Calculated properties

According to ωB97M-V//r2SCAN+rVV10, the reaction O-H* + HfCpCl3 → O-HfCl3* + CpH (HfCpCl3 = trichloro(cyclopentadienyl)hafnium) at a full inhibitor layer of butanethiol (bound by BuSH + OH* → C4H9S* + H2O; 3.3 per nm²), less one molecule per cell, on amorphous HfO2 with 6.7 OH per nm² (1.19 nm² cell) (remark: not checked against measurements; one patch of a glass that a learned potential made) has a transition-state energy relative to the separated reactants of 0.11 eV, an activation energy E$_a$ referenced to the adsorbed state of 1.76 eV, a transition-state destabilization by the inhibitor (positive if raised), inhibited minus uninhibited surface at their respective best sites of 1.24 eV, a reaction energy to the adsorbed products, relative to the separated reactants of -0.59 eV and a net reaction energy with reactants and products at infinite separation of -0.75 eV.
At the transition-state theory on rev-vdW-DF2//r2SCAN+rVV10 level, the reaction Hf(NMe2)4 → Hf(NMe2)3* + NMe2* (Hf(NMe2)4 = tetrakis(dimethylamido)hafnium) on 1 ML H(fcc)/Ru(0001) (1.01 nm² cell, gas at 10 Pa) (remark: this method missed its lab check on sticking probabilities; a structure isn't fully relaxed; another reaction may be faster; crowded by its periodic images; from a constrained structure, not a true saddle; the product can fall back, so it assumes a further step that takes 1 s; with estimated vibrations) shows a log10(net TOF / s⁻¹) at 150 °C, without competing reactions of -14.6, a log10(net TOF / s⁻¹) at 250 °C, without competing reactions of -15.1, a log10(net TOF / s⁻¹) at 350 °C, without competing reactions of -15.3 and a log10(net TOF / s⁻¹) at 450 °C, without competing reactions of -15.5.